Computed values

r2SCAN-L run on GaAlAg2Te4 in #4 (remark: doubtful: it includes the strain energy of another functional's geometry) finished: E_mix (ref. AgGaTe2 and AgAlTe2, both P21/c) = 1.070 meV atom⁻¹